Calculated properties

A Co atom (bonded to 4 C and Co) of intact adsorbed Co2(CO)8 on uncovered (111) face of CoSi₂ with a terminal silicon–cobalt–silicon trilayer (adsorbed at a surface density of 0.91 × 10¹⁴ per cm²) was studied in RPBE ΔSCF on r²SCAN+rVV10 geometries (remark: not checked against measurements; at best metastable, as a reacted form is lower; a charge-transfer final state, so the main line may lie higher; less sure for a transition metal in a compound), where its E_B(Co 2p3/2) + Φ(adsorbate-free surface) − E_B(Co 2p3/2, Co bonded to 5 C and Co in Co₂(CO)₈ gas) equals -1.67 eV.
Within r2SCAN meta-GGA, an In atom (bonded to 5 O; to 4 O without the defect; 2.66 Å from the defect) at interstitial H (charge +1; as a hydroxyl; nearest metals Zn at 2.4 Å, In at 2.7 Å, In at 2.7 Å, In at 2.8 Å and Zn at 2.9 Å) in amorphous multicomponent oxide with In, Ga and Zn cations in a mole ratio of 2:1:2 (remark: such values missed their lab check, which had only other elements; a learned potential made the glass) is found to have a ¹¹⁵In quadrupole coupling C_Q (eQV_zz/h) of 86 MHz and an asymmetry parameter of the nuclear quadrupole interaction of 0.60.
Within RPBE//rev-vdW-DF2, the reaction SiH3CH3* → SiH2CH3* + H* on Co/Si-terminated CoSi(100) precovered with 1.3 iPr-amd per nm² (1.56 nm² cell, iPr-amd: N,N'-diisopropylacetamidinate) (remark: it may split as it lands) is found to have a barrier height from the adsorbed reactant to the transition state of 0.19 eV.
CH₃ on Ru(0001) with 11.8 preadsorbed F atoms per nm² (simulation cell of 1.02 nm² in the surface plane) was studied in rev-vdW-DF2 (remark: this method missed its lab check on clean surfaces), where its energy of adsorption (negative = exothermic) equals -1.77 eV and its E_ads − E_ads(clean surface), positive if weaker equals 0.72 eV.
The etch step (*O)2SiF2 + HF(g) + NH3(g) → (*O)SiF3 + *OH + NH3(g) (HF breaking the Si-O back bond, with NH3 as the proton's relay) on α-quartz SiO2(0001) with 9.7 geminal silanols per nm² (1.44 nm² cell) was studied in rev-vdW-DF2//r²SCAN+rVV10 (remark: not checked against measurements), where its total co-adsorption energy of the two molecules in the initial state, negative for binding equals -1.53 eV, its energy change of reaction, separated reactants to products after desorption equals 0.07 eV, its reaction energy from the separated reactants to the separated products, at the best site found equals -0.29 eV and its reaction energy with products still adsorbed, relative to the separated reactants equals -0.49 eV.
the reaction Ir(C2H4)2(acac)* + O* → Ir(C2H4)2* + CH3C(O)2CHC(CH3)O* on Ir(211) precovered with 7.7 O per nm² (1.82 nm² cell, acac: acetylacetonate) was studied in harmonic transition-state theory on optB88-vdW//rev-vdW-DF2 (remark: the same calculation in rev-vdW-DF2 missed its lab check on clean surfaces' barriers; the barrier may be too high, as the path starts above the reactants' lowest state; the path may rise further; only an estimate, as no saddle converged; may be too fast, as any rise to the separated fragments isn't counted), where its log10 of the forward rate constant in s⁻¹ at 200 °C, per site at unit coverages equals -17.9, its log10 of the forward rate constant in s⁻¹ at 300 °C, per site at unit coverages equals -12.8 and its log10 of the forward rate constant in s⁻¹ at 400 °C, per site at unit coverages equals -9.3.
The recoil ejection of Pd from the surface of clean (100)-oriented palladium surface (outermost palladium atom, bonded to 8 Pd neighbors in the surface, launched outward along the normal with 5.426 eV, 1.21 nm² surface cell at 0 K, one trajectory) was studied in r²SCAN molecular dynamics, where its PE gain (t = 172.54 fs) equals 4.65 eV and its PE gain (t = 220.54 fs) equals 4.78 eV.
atomic Rh adsorbed on Al/Rh-terminated RhAl(110) precovered with 4.0 Al(CH3) per nm² (simulation cell of 1.01 nm² in the surface plane) was studied in r²SCAN+rVV10//rev-vdW-DF2 (remark: the same calculation in rev-vdW-DF2 missed its lab check on clean surfaces), where its ΔE_form vs. Rh(s) equals -0.47 eV and its E_ads − E_ads(clean surface), positive if weaker equals -1.54 eV.
an added Ni atom in a-Al₂SiO₅ (charge +1 e, most stable site in each amorphous cell, cell-averaged) was studied in r2SCAN meta-GGA (remark: this method missed its lab check; a learned potential made the glass), where its nearest-neighbour distance from Ni equals 1.94 angstrom.
Within r²SCAN+rVV10, a shorted metal-ferroelectric-metal structure of Pca2_1 HfO₂(111) with Ru(0001) as top and bottom electrodes (6 cation planes thick, hcp Ru strained to fit the film, abrupt single-domain model, polarization counted from cubic fluorite, polarized from bottom to top, with one O vacancy just under cation plane 3 from the bottom (by its place in the cubic fluorite), on a site that is threefold in the bulk, one per 45 Å², neutral cell) (remark: not checked against measurements) is found to have a d(vacancy–nearest O) after relaxation of 2.40 angstrom and a d(vacancy–nearest Hf) after relaxation of 2.11 angstrom.
The reaction SiH3(NiPr2) → SiH3* + NiPr2* (dissociative adsorption) on (110)-oriented Mo surface carrying 50% of a monolayer of O in threefold hollows with 2×1 ordering (1.12 nm² slab cell) was studied in RPBE//r²SCAN+rVV10 (remark: r2SCAN+rVV10 missed its lab check on barriers; a barrierless path may exist; a lower path may exist), where its activation barrier relative to the adsorbed state equals 2.03 eV, its energy of the transition state above the separated reactants equals 2.91 eV, its ΔE‡_rev equals 0.66 eV and its energetic span of the reaction path (largest rise from any state to a later one) equals 2.91 eV.
Within r2SCAN meta-GGA, a C-on-N substitution complexed with a Ca-on-Al substitution (CN–CaAl) in wurtzite aluminum nitride (space group No. 186) (lowest-energy configuration for each charge state) (remark: not checked against measurements) is found to have a lowest eigenvalue of the elastic dipole tensor in charge state -1, with the Fermi level at the VBM (positive for lattice expansion) of 8.3 eV, an intermediate principal double-force moment of the defect (elastic dipole, positive = expansive), charge -1, Fermi level at the top of the valence band of 28.0 eV and a highest principal component of the elastic dipole tensor, P_max (charge state -1, Fermi level at the valence band maximum, positive for expansion of the host) of 28.0 eV.
Ni(dmap)2 adsorbed on Al/Ni-terminated NiAl(110) precovered with 1.2 dmap per nm² (1.64 nm² cell, dmap: 1-dimethylamino-2-propoxide) was studied in optB88-vdW//rev-vdW-DF2 (remark: the same calculation in rev-vdW-DF2 missed its lab check on clean surfaces; the layer has a lower arrangement that the search missed; the search may have missed a lower arrangement of the layer), where its energy of adsorption (negative = exothermic) equals -2.06 eV and its E_ads − E_ads(clean surface), positive if weaker equals 0.27 eV.
Within DFT (PBEsol), perovskite (SrTiO₃)_8 containing 1 Sr-site Ca and 1 Ti-site Hf (constant-strain, single-domain values at 0 K for one stress-free quasirandom P1 structure, pseudocubic axes ordered a ≤ b ≤ c) (remark: the same calculation in r2SCAN+rVV10 missed its lab check; the perovskite cell's tilts and polarity may come from its cation order; functionals disagree over twofold along one direction; the cell is polar, so this may be a frozen ferroelectric's response; omits the quantum motion that keeps real SrTiO3 non-polar) is found to have a lowest eigenvalue of ε(0) of 73.2, a middle eigenvalue of ε_static of 103 and a largest eigenvalue of the static dielectric tensor of 145.
Within r²SCAN+rVV10, the ligand transfer O* + BF3 → O-BF2* + F*, which hands F to a top Zn atom (originally bonded to 3 O) on bare (101̄0) surface of wurtzite ZnO (lateral cell area of 1.34 nm²) is found to have an atomic charge of the reacting Zn atom at the transition state from Bader analysis of 1.35 e, an atomic charge of the reacting O atom at the transition state from Bader analysis of -1.51 e, an atomic charge of the reacting B atom at the transition state from Bader analysis of 2.48 e and an atomic charge of the reacting F atom at the transition state from Bader analysis of -0.76 e.
Within binary-encounter-Bethe (BEB) theory on Hartree-Fock orbitals with an ωB97M-V threshold, gaseous AsH(NEtMe)2 (name: bis(ethylmethylamino)arsine) (remark: not checked against measurements) is found to have a total cross section for ionization by electron impact at 50 eV of 23.1 Å², a total cross section for ionization by electron impact at 70 eV of 24.5 Å², a total cross section for ionization by electron impact at 100 eV of 23.9 Å², a total cross section for ionization by electron impact at 200 eV of 18.9 Å², a total cross section for ionization by electron impact at 500 eV of 11.0 Å² and a total cross section for ionization by electron impact at 1000 eV of 6.65 Å².
Within G0W0 from r²SCAN + r²SCAN+rVV10 relaxation energies, Si in an interstitial position (Siᵢ) in MgZnSe₂ (space group No. 115) (atomically ordered alloy) (remark: a lower state may be missing; a charge may not be stable; the host's gap may be too narrow; not converged with the cell's size; not checked against measurements) is found to have a (2+/+) CTL above the VBM of 1.80 eV, a (+/0) CTL above the VBM of 1.89 eV and a (0/2−) CTL above the VBM of 3.27 eV.
a free-standing (001) film of 6 cation layers cut from tetragonal (P42/nmc) Hf0.5Zr0.5O2 (indexed on a 3.6 × 3.6 × 5.2 Å cell, Hf and Zr in alternate planes, with 1 × (O replaced by NH) on each face per 26 Å² cell) was studied in r²SCAN+rVV10 (remark: not checked against measurements; it may have no barrier to the lower form; only metastable), where its surface energy (mean of both faces, relative to the crystal and free NH3 and H2O at 0 K) equals 2.35 J m-2, its E − E_ref (ref.: bulk monoclinic P21/c with isolated NH₃ and H₂O at 0 K) equals 720.1 meV per cation and its energy relative to the most stable structure found for this film equals 11 meV per cation.
Within PBEsol ΔSCF on r²SCAN+rVV10 geometries, a surface Hf atom (bonded to 3 O and 3 F, and to N of the adsorbate; 2.7 Å below the adsorbate-free surface's top heavy atom) beside intact adsorbed NH3 on amorphous HfO2 with 6.7 F per nm² (coverage 0.84 per nm²) (remark: its lab check passed, but had no case like this; one small patch, and a learned potential made the glass; the surface is metastable, as it has a lower form; a bond of the surface opens; less sure for a transition metal in a compound) is found to have a XPS chemical shift of Hf 4f7/2 from the substrate component of 0.58 eV.
Within DFT (PBEsol), perovskite SrZrO₃ with 2 Nd substituting for Sr and 1 Sr vacancy per 8 formula units (configuration: lowest-energy found, stress: none, space group: Pm, axes: pseudocubic (a ≤ b ≤ c)) (remark: not checked against measurements) is found to have a cell parameter a of 4.052 angstrom, a cell parameter along the b axis of 4.072 angstrom, a c lattice parameter of 4.085 angstrom, a unit-cell volume per formula unit (V/Z) of 67.40 Å^3, a mean angle subtended at a shared anion by adjacent octahedral cations of 153.3 ° and a max(abs(α − 90°), abs(β − 90°), abs(γ − 90°)) of 0.9 °.
Within HSE06 on r²SCAN geometries, the F-43m CdTe host with nitrogen incorporated at 6.25% of the tellurium lattice positions (9.0×10²⁰ cm⁻³) (periodically repeated neutral impurity, at the pure host's r2SCAN+rVV10 lattice constants, SOC not included) (remark: not checked against measurements) is found to have a relative band velocity at E_F (doped/undoped, with the dopant-array band-folding correction) of 0.92, an unfolded-band spectral weight at k_F of 89 %, a site-projected band weight on N (Fermi surface) of 2.4 % and a site-projected band weight at the Fermi surface (replaced atom, before doping) of 5.3 %.
the initially bare bixbyite Y₂O₃(111) surface at an adsorbed HBr coverage of 9.3 nm⁻² (lateral cell area of 1.94 nm²) was studied in r²SCAN+rVV10 (remark: a rebuilt layer, which a real surface needn't reach), where its ⟨q_Bader⟩ before modification, lifted surface Y bonded to 3 added Br equals 2.21 e, its Bader charge after modification (mean), lifted surface Y bonded to 3 added Br equals 2.22 e, its mean d(Y–O) of intact back bonds before modification (lifted surface Y bearing 3 added Br) equals 2.212 angstrom and its mean d(Y–O) of intact back bonds after modification (lifted surface Y bearing 3 added Br) equals 2.293 angstrom.
Within LAK on r²SCAN geometries, an O atom (bonded to 2 In, 1 Ga and 1 Zn; 3.37 Å from the defect) at an O vacancy (charge +2; the missing O was bonded to 2 Ga; nearest metals Ga at 1.6 Å, Ga at 2.7 Å, Zn at 2.8 Å, Ga at 3.1 Å and In at 3.5 Å) in amorphous In-Ga-Zn oxide (In:Ga:Zn = 1:3:2) (remark: such values missed their lab check; a learned potential made the glass; includes a lasting rearrangement of the glass) is found to have a NQCC C_Q for ¹⁷O of -3.61 MHz.
Within r²SCAN+rVV10, Ru_W–H_ad complex in free-standing monolayer 2H-WS₂ is found to have a lowest-energy charge state for a mid-gap Fermi level of 0.00 e.